## Rb$_{2}$Au$_{6}$SnSi [R3m]
SevenNet-0 (machine-learned potential) results
remark: doubtful: the cell and its end members may not have kept one structure
mixing enthalpy with respect to R3m RbAu$_{3}$Si and R3m RbAu$_{3}$Sn: -22.64 meV per atom